Simulation summary

Formula; Symmetry; System; Theory; Directional harmonic mean hole mass ⟨1/m_h*⟩⁻¹ [m_e]
HT-CuCN; R3m; on the lattice of AgCN; r2SCAN+rVV10; 2.725